{"formula": "isolated slab with 8 metal-atom layers built from bulk P21/c Hf0.5Zr0.5O2 in the (110) orientation", "case": "layered Hf/Zr ordering, 1 adsorbed HCl per face, 38 Å² surface cell", "xc": "one-shot HSE06 on r2SCAN+rVV10 orbitals and geometries", "remark": "not checked against measurements; sensitive to the arrangement of H; the k-mesh can miss a band edge", "electron affinity Eea of the termination with the higher vacuum energy, using the bulk conduction band edge [eV]": 3.44, "E_vac − E_CBM(bulk) at the face with the lower vacuum level [eV]": 3.32}